When TlCl (Cmcm) is calculated with DFT-HSE06, the calculated band gap is 3.10 eV. In the lab, TlCl (Pm-3m) shows a band gap of 3.22 eV (indirect).